Crystal & Space group & System & Functional & Remark & Result \\
\hline
interstitial O in amorphous InGaZnO4 of low density (5.24 g/cm³) & - & at a site where it rests at charge 0 as a peroxide ion, with O bonded to In at 2.14 Å, In at 2.15 Å, and O bonded to Zn at 2.04 Å, In at 2.28 Å & HSE06 (relaxed in HSE06) & a learned potential made the glass; not checked against measurements, and a related check on crystals missed; one site in one model & (−/0) defect level below the bottom of the conduction band 0.84 eV; (−/0) defect level above the top of the valence band 1.66 eV \\
cubic gallium nitride & F$\bar{4}$3m, cubic & substitutional S on the N site at the (111) intrinsic stacking fault, defect charge of +1 & r²SCAN & not checked against measurements & dopant segregation energy at the site closest to the fault plane, taken from the side of the polar fault with the lower dopant energy, negative values meaning segregation is favored 0.164 eV; minimum segregation energy over sites near the planar fault, for the side of the polar fault on which the defect has the lower energy, negative if bound to the fault -0.025 eV \\
uncovered (0001) face of ruthenium & - & band of the torsion of CH3 bonded to N (the lower in wavenumber of 2 such; 4 modes per cell) at the reacting site after the step Hf(NMe2)4 → Hf(NMe2)3* + NMe2*, slab model with a cell area of 1.0 nm² & r2SCAN+rVV10 & such values missed their lab check in r2SCAN+rVV10; the product may have lower forms & lowest harmonic frequency in the band 308 cm⁻¹; harmonic vibrational frequency of the band's highest mode 355 cm⁻¹ \\
Cl-terminated Si(100)-(2×1) (one Cl per dimer atom) vs. a-HfO$_2$ (6.7 OH/nm²) & - & initial uptake of MoO2Cl2 with no inhibitor, at 10 Pa precursor & transition-state theory on r2SCAN+rVV10 (no better than guessing on published processes) & this method missed its lab check on sticking probabilities; first steps on ideal surfaces, not a film's selectivity; one patch of a glass that a learned potential made; the limits are for a further step that takes 1 s or no time; this approach missed its lab check on selectivity & log10(uptake rate on Cl-terminated Si / uptake rate on HfO$_2$) at 250 °C (lower bound) -14.1; log10(uptake rate on Cl-terminated Si / uptake rate on HfO$_2$) at 400 °C (lower bound) -14.9; log10(uptake rate on Cl-terminated Si / uptake rate on HfO$_2$) at 550 °C (lower bound) -15.4; upper limit of log10 selectivity (ratio of uptake rates) for Cl-terminated Si over HfO$_2$ at 250 °C -7.6; upper limit of log10 selectivity (ratio of uptake rates) for Cl-terminated Si over HfO$_2$ at 400 °C -7.1; upper limit of log10 selectivity (ratio of uptake rates) for Cl-terminated Si over HfO$_2$ at 550 °C -6.7 \\
tetragonal N3 Ta4 & I4/mmm, tetragonal & Ni diffusing interstitially, alloy with an ordered atomic arrangement & HSE06 on r2SCAN geometries & not checked against measurements; a lower path may be missing; a hybrid on so coarse a k-mesh is unreliable in a metal & E$_m$ in the (001) plane 4.35 eV \\
the gas-phase dissociative electron attachment e⁻ + CF3CH2OCF2CHF2 → CHF2CF2O + CF3CH2⁻ & - & parent molecule: 1,1,2,2-tetrafluoroethyl 2,2,2-trifluoroethyl ether & PBE0-D3(BJ)//ωB97X-D3(BJ) & not checked against measurements & thermochemical onset at 0 K 2.39 eV \\
the aqueous cleavage of the Si-O bond of Si(OH)2F-OSiH3 (a cluster model of SiO2) by NH3 & - & 3 further explicit waters, etchant at 1 mol/L, associative path & ωB97M-V/SMD//B3LYP-D4 & this method missed its lab check & Gibbs free energy of association of the separated reactants into the reactant complex at 25 °C 13.5 kJ/mol; activation free energy from the separated reactants to the first transition state (Si–N bond formation) at 25 °C 38.9 kJ/mol; Gibbs free energy at 25 °C of adduct intermediate Int1 referenced to the infinitely separated reactants 16.4 kJ/mol; Gibbs energy at 25 °C of the second transition state, where the silicon–oxygen bond forms, referenced to infinitely separated reactants 58.9 kJ/mol; G$_{rel}$ of intermediate 2 (adduct, 25 °C, reference: reactants at infinite separation) 56.9 kJ/mol; relative free energy of TS3 (3 H transfers, 25 °C, isolated reactants = 0) 92.6 kJ/mol \\
gaseous Y(SiH3)Cl2 & - & name: dichloro(silyl)yttrium & r2SCAN-D4//ωB97X-D3(BJ) & not checked against measurements & IP_vert 8.70 eV; adiabatic ionization potential 7.93 eV; vertical EA 1.54 eV; adiabatic electron affinity E$_{ea}$ 1.66 eV; vertical detachment energy of the anion 1.75 eV \\